Computed values

| formula | symmetry | system | theory | result |
|---|---|---|---|---|
| Ni3PtGa4(11-23) surface | R3 | no spin | r²SCAN | surface energy 1.52 J m-2 |
| SrTi4O9 | P4/n | - | HSE | volume per atom 13.9 Å³/atom |